1. initially bare Cu(111), after adsorbing 13.7 N per nm², 0.66 nm² cell: r2SCAN+rVV10 (remark: a rebuilt layer, which a real surface needn't reach; from a provisional projection) average ICOHP between added N and its bonded Cu neighbors (6 in all, at least one more than 0.6 Å above it) -2.58 eV, average N-Cu bond order (ICOBI) for added N bonded to 6 Cu (at least one of them more than 0.6 Å above the N) 0.31